DFT results

According to OFR2, Ti4AuGaC2 [P-6m2] has a density of electronic states g(E) within roughly 0.2 eV on either side of the Fermi level of 0.635 states/eV per atom. At the PBEsol level, MgRh4ZnGa2 [P4/mmm] shows a density of electronic states g(E) within roughly 0.4 eV on either side of the Fermi level of 0.311 states/eV per atom.